H2(ads) → 2 H(ads) on the Ir(211) surface with a preadsorbed hfac coverage of 2.2 nm⁻², 1.82 nm² cell, hfac: hexafluoroacetylacetonate by harmonic transition-state theory on RPBE//rev-vdW-DF2 (remark: the saddle is mainly another motion than the bond's breaking) => log10(k_rev/s⁻¹) at 300 °C, per site at unit coverages 5.2
the reaction CH3OH* → CH2OH* + H* on Ru(0001) precovered with 2.0 CH2CHCHCH2 per nm², 1.02 nm² cell by harmonic transition-state theory on RPBE//rev-vdW-DF2 => log10(k_rev/s⁻¹) at 300 °C, per site at unit coverages 5.8